DFT results

SevenNet-0 (machine-learned potential) gives PtIn6 (P4/mmm) (remark: without LO-TO splitting) an ω_max(Γ) of 126 cm^-1.
HSE gives In2GaAl3P6 (P31m) a theoretical E_g of 2.25 eV.